NbSiY in P4/nmm, no. 129 by LAK (remark: doubtful: it includes the strain energy of another functional's geometry) -> E_f -0.67 eV per atom
ordered Cd0.5Hg0.5Se0.25Te0.75 in P3m1, no. 156 by PET-OMat-S (machine-learned potential) -> E_f -0.31 eV per atom
PtS3TeV in P3m1, no. 156 by r²SCAN-L (remark: doubtful: it includes the strain energy of another functional's geometry) -> E_f -0.58 eV per atom
C2GaNiV4 in P-6m2, no. 187 by MACE-MPA-0 (machine-learned potential) -> E_f -0.41 eV per atom
dichromium boride in I4/mcm, no. 140 by optB88-vdW -> E_f -0.34 eV per atom
alpha-platinum(IV) oxide in P-3m1, no. 164 by r²SCAN+rVV10 -> E_f -0.61 eV per atom [experiment: PtO2 (phase not stated): formation enthalpy -133.3 kJ/mol, or -0.4605 eV/atom]
Ga6NPSb4 in C222, no. 21 by MACE-MPA-0 (machine-learned potential) -> E_f -0.08 eV per atom
In3SnSr2 in Cm, no. 8 by DFT-r2SCAN -> E_f -0.58 eV per atom
ordered Sc0.25In0.5Al0.25N in C2/m, no. 12 by PET-OMat-S (machine-learned potential) -> E_f -0.56 eV per atom
TlPS2Se2 in P1 by PET-MAD-S 1.6 (machine-learned potential) -> E_f -0.25 eV per atom
Al3Nb2Pd6Ta in Cmmm, no. 65 by PET-OMAD-S (machine-learned potential) -> E_f -0.62 eV per atom
ordered ZnS0.8Te0.2 in P3m1, no. 156 by DFT-PBEsol -> E_f -0.69 eV per atom
ZnHgSe2 in P3m1 by DFT-PBEsol -> E_f -0.40 eV per atom
GaHfZr in P6_3/mmc, no. 194 by BEEF-vdW -> E_f -0.36 eV per atom
Cs3I5In2 in C2/m, no. 12 by DFT-r2SCAN -> E_f -1.37 eV per atom
LaZrSi in P4/nmm by DFT-PBEsol -> E_f -0.62 eV per atom
HfN4Ta3 in Pmmm, no. 47 by DFT-r2SCAN -> E_f -1.23 eV per atom
NaMg2AlS4 in I-42m by DFT-PBEsol -> E_f -1.30 eV per atom
Au5Rh3Ti4 in C2/m, no. 12 by rev-vdW-DF2 (remark: doubtful: it includes the strain energy of another functional's geometry) -> E_f -0.44 eV per atom
ordered In0.75Ga0.25As0.25Sb0.75 in Pm, no. 6 by DFT-PBEsol -> E_f -0.09 eV per atom
Cu6S8SnW in F-43m, no. 216 by DFT-HSE06 -> E_f -0.49 eV per atom
Ta3B2 in P4/mbm by PET-OMAD-S (machine-learned potential) -> E_f -0.72 eV per atom
NNi2Si2Sr in I4/mmm, no. 139 by r²SCAN-L -> E_f -0.78 eV per atom
α-magnesium sesquicarbide by DFT-PBEsol -> E_f 0.18 eV per atom [experiment: formation enthalpy 0.165 eV/atom (298 K)]